We ran M08-SO on Ba2HgAs2 (space group Cmc21) (-1.6% biaxial strain in the (001) plane) and found that its calculated lowest direct bandgap is 1.772 eV.
We ran r2SCAN meta-GGA on Ni5Si (space group Cmmm) (FM) and found that its cell volume per atom is 10.5 Å³ per atom.
When BeHgSi2N4 (space group C222) is calculated with r2SCAN meta-GGA, the cell volume per atom is 15.3 Å³ per atom.
We ran HSE12s on W4PtGaS8 (space group F-43m) and found that its calculated band-gap energy is 0.00 eV.